According to DD-RSH-CAM, CO$_{2}$-III (No. 64) (+0.75% isotropic strain within the (010) plane) has a calculated smallest direct gap of 12.93 eV.

According to MACE-MPA-0 (machine-learned potential), trigonal IrCo$_{4}$Ni (No. 156) (remark: without LO-TO splitting) has a highest zone-center phonon frequency of 250 cm-1.